First-principles data

Q: What does HSE06 give for the O_N defect in zinc-blende BN (charge 0, spin 1/2, about Td symmetry, nucleus: B with 4 N at 1.56 to 1.58 Å, 2.49 Å from the atom with the most spin, mean of 12 alike) (remark: this charge is never the stable one; may not be the lowest state of this charge; not fully relaxed; the cell is far too small for this state)?
A: The e²qQ/h for ¹¹B is 0.28 MHz, the quadrupole asymmetry parameter is 0.20, the N↑ − N↓ in the atom's Voronoi cell is 0.008 electrons and the l = 1 component of the spin population in the atom's PAW sphere is 0.002 electrons.